First-principles data

r2SCAN run on Ti4NbGa3 in #139, (1 0 0) surface plane, thickness t = 6.5 Å finished: surface energy = 1.96 J/m2
HSE06 run on Sr2Ru2O7 in #141, nitrogen substituting for oxygen (next to 4 Sr), 1 of 28 replaced (remark: doubtful) finished: substitution energy = 5.65 eV
PBE0 run on RbScCr2O8 in C2/m, F substituting for O (site 1 of 3), 1 in 24 finished: theoretical gap between filled and empty levels = 3.383 eV, net spin moment of the cell = 1 μB, largest spin moment on one atom = 0.803 μB
PBEsol run on NiCr2Te4 in I41/amd finished: lattice constant a = 7.679 Å, lattice constant c = 10.88 Å
r2SCAN run on Ti12AgIn3 in #123 finished: density of states within about 0.4 eV of the Fermi level = 1.248 states/eV per atom
PBEsol run on V3MnO8 in #5, neutral vanadium vacancy (site 2 of 2), simulation box of 24 atoms (remark: not the ground state) finished: density of states within about 0.4 eV of the Fermi level = 0.474 states/eV per atom, spin polarisation near the Fermi level = 25.87 %, net spin moment of the cell = 5.875 μB, largest spin moment on one atom = 1.822 μB
PBEsol+SOC run on C15 PuPt2, aluminum substituting for platinum, 1 of 16 replaced finished: density of states within about 0.4 eV of the Fermi level = 1.849 states/eV per atom, net spin moment of the cell = 38.84 μB, largest spin moment on one atom = 4.789 μB, largest orbital moment on one atom, in size = 2.630 μB
r2SCAN run on Cd5S3Te2 in Imm2 finished: theoretical smallest direct gap = 0.703 eV
r2SCAN run on Sr5Mg in #155, (10-10) surface plane, thickness t = 4.0 Å finished: density of states within about 0.2 eV of the Fermi level = 1.368 states/eV per atom
HSE06 run on Zr4Ta2C5 in #12, (1 1 0) surface plane, thickness t = 9.3 Å finished: theoretical band gap = 0.00 eV
MS1 run on Ti2InN in #194 finished: density of states within about 0.4 eV of the Fermi level = 0.492 states/eV per atom
PBEsol run on Rh4CoNi5 in #12, (1 0 0) surface plane, thickness t = 12.8 Å finished: work function = 4.79 eV
LDA run on HP2-SiS2 in #14, iron substituting for silicon (site 2 of 3), 1 of 12 replaced (remark: doubtful: it includes the strain energy of another functional's geometry) finished: substitution energy = 2.28 eV
MACE-MPA-0 (machine-learned potential) run on SrB2PbO6 in #148, neutral strontium vacancy, relative to the pure elements, supercell of 40 atoms finished: formation energy = 9.37 eV
LDA run on ZrSSe in #10, neutral sulfur vacancy, simulation box of 24 atoms (remark: doubtful: the moment doesn't fit the electron count, so bands are partly filled on this k-mesh) finished: net spin moment of the cell = 1.038 μB, largest spin moment on one atom = 0.192 μB
r2SCAN+SOC run on Ir3Zn in #139, cadmium substituting for zinc, 1 of 8 replaced finished: density of states within about 0.4 eV of the Fermi level = 0.618 states/eV per atom
HSE12 run on Y3MnAlPS6 in #1, dopants far apart (remark: not the ground state) finished: theoretical widest gap near the Fermi level = 1.005 eV, theoretical gap between filled and empty levels = 1.005 eV, net spin moment of the cell = 8 μB, largest spin moment on one atom = 4.128 μB
HSE06 run on BaNiSn in #198 finished: density of states within about 0.4 eV of the Fermi level = 0.281 states/eV per atom
HSEsol run on Co2Al5 in P63/mmc, Au substituting for Al (next to 6 Al and 6 Co), 1 in 20 (remark: doubtful: the average over energy may be far from the value at the Fermi level itself, and can even change the other way) finished: density of states within about 0.4 eV of the Fermi level = 0.235 states/eV per atom
HSE06 run on V2TiMoO8 in #35, fluorine substituting for oxygen (site 3 of 4), 1 of 16 replaced (remark: doubtful: it includes the strain energy of another functional's geometry) finished: substitution energy = -1.26 eV
r2SCAN run on Cd2Ge2PAs3 in #5 finished: bulk modulus = 65 GPa
HSE06 run on Sr3NiPbO6 in #167, fluorine substituting for oxygen, 1 of 24 replaced finished: lattice constant a = 9.723 Å, lattice constant c = 11.41 Å, mean distance from the doped site to its 2 nearest neighbours = 2.374 Å, change in volume per atom = 1.078 %
MACE-MPA-0 (machine-learned potential) run on Ti2Ir6B in #225, neutral iridium vacancy, relative to the pure elements, supercell of 36 atoms finished: formation energy = 2.12 eV
MS0 run on CmCl3 in #176 finished: largest spin moment on one atom = 6.619 μB